r2SCAN meta-GGA predicts that Nb₂N₃ (Fddd) has a density ρ of 6.23 g/cm3, a decomposition energy ΔEd (compound minus competing phases) of 111 meV atom⁻¹, a cohesive energy (E_coh) of 6.48 eV per atom and a total density of states (TDOS) at EF of 0.30 per eV per atom.
DFT (PBEsol) gives NbAlZnMgO₆ (R3) a density ρ of 5.05 g/cm3 and a decomposition energy ΔEd (compound minus competing phases) of 75 meV atom⁻¹.
r2SCAN meta-GGA predicts that InAg₃GeO₅ (P1̄) has a density ρ of 7.33 g/cm3, a decomposition energy ΔEd (compound minus competing phases) of 41 meV atom⁻¹ and a cohesive energy (E_coh) of 3.96 eV per atom.
r2SCAN meta-GGA gives TiAl₃Na₂Cs₃F₁₈ (R3m) a density ρ of 3.19 g/cm3 and a cohesive energy (E_coh) of 4.88 eV per atom.
r2SCAN meta-GGA gives AlReNi₂ (I4/mmm) (nonmagnetic calculation) a density ρ of 11.17 g/cm3, a cohesive energy (E_coh) of 5.17 eV per atom and a total density of states (TDOS) at EF of 1.398 per eV per atom.
r2SCAN meta-GGA predicts that ZrAl₂N₃ (R3m) has a density ρ of 4.67 g/cm3, a decomposition energy ΔEd (compound minus competing phases) of 69 meV atom⁻¹, a cohesive energy (E_coh) of 6.21 eV per atom and a total density of states (TDOS) at EF of 0.04 per eV per atom.
r2SCAN+U+rVV10 predicts that FeSbO₃ (R3̄) has a density ρ of 5.00 g/cm3.
r2SCAN meta-GGA predicts that Ir₃ScB (Pm3̄m) has a density ρ of 15.05 g/cm3, a decomposition energy ΔEd (compound minus competing phases) of 92 meV atom⁻¹, a cohesive energy (E_coh) of 7.02 eV per atom and a total density of states (TDOS) at EF of 0.42 per eV per atom.